Simulation summary

According to r2SCAN+SOC, thallium cadmium indium chloride (Tl2CdInCl5) [Immm, #71] has a valence spin splitting of 0.00 meV, a valence spin splitting coefficient α of 0.00 eV Å, a conduction spin splitting of 0.00 meV and a conduction spin splitting coefficient α of 0.00 eV Å. According to r2SCAN+SOC, vanadium dioxyfluoride [P3_1, #144] has a valence spin splitting of 0.00 meV, a conduction spin splitting of 14 meV and a conduction spin splitting coefficient α of 0.28 eV Å. At the r2SCAN+SOC level, Ba3InB9O18 [P6_3/m, #176] shows a valence spin splitting of 0.00 meV, a valence spin splitting coefficient α of 0.00 eV Å, a conduction spin splitting of 0.00 meV and a conduction spin splitting coefficient α of 0.00 eV Å. At the r2SCAN+SOC level, lithium niobium chloride (LiNb3Cl8) [Cmce, #64] shows a valence spin splitting of 0.00 meV, a valence spin splitting coefficient α of 0.00 eV Å, a conduction spin splitting of 0.00 meV and a conduction spin splitting coefficient α of 0.00 eV Å. At the r2SCAN+SOC level, potassium lead tin oxide (K2PbSnO4) [Pmn2_1, #31] shows a valence spin splitting of 0.00 meV, a conduction spin splitting of 75 meV and a conduction spin splitting coefficient α of 0.48 eV Å. At the r2SCAN+SOC level, calcium tin iodide (Ca3SnI2) [Immm, #71] shows a valence spin splitting of 0.00 meV, a valence spin splitting coefficient α of 0.00 eV Å, a conduction spin splitting of 0.00 meV and a conduction spin splitting coefficient α of 0.00 eV Å. According to r2SCAN+SOC, C13H13F2NO5 [P-1, #2] has a valence spin splitting of 0.00 meV, a valence spin splitting coefficient α of 0.00 eV Å, a conduction spin splitting of 0.00 meV and a conduction spin splitting coefficient α of 0.00 eV Å. According to r2SCAN+SOC, RbSrSiO3(OH) [P21] has a valence spin splitting of 1 meV and a conduction spin splitting of 0.00 meV. According to r2SCAN+SOC, TlNbOBr4 [C2, #5] has a valence spin splitting of 0.00 meV, a valence spin splitting coefficient α of 0.05 eV Å and a conduction spin splitting of 1 meV. At the r2SCAN+SOC level, Sr2PoO4 [Pbam, #55] shows a valence spin splitting of 0.00 meV, a valence spin splitting coefficient α of 0.00 eV Å, a conduction spin splitting of 0.00 meV and a conduction spin splitting coefficient α of 0.00 eV Å. At the r2SCAN+SOC level, barium indium selenide (Ba2InSe4) [P-1, #2] shows a valence spin splitting of 0.00 meV, a valence spin splitting coefficient α of 0.00 eV Å, a conduction spin splitting of 0.00 meV and a conduction spin splitting coefficient α of 0.00 eV Å. According to r2SCAN+SOC, Ba8As5H [I-4, #82] has a valence spin splitting of 72 meV, a valence spin splitting coefficient α of 0.38 eV Å and a conduction spin splitting of 0.00 meV.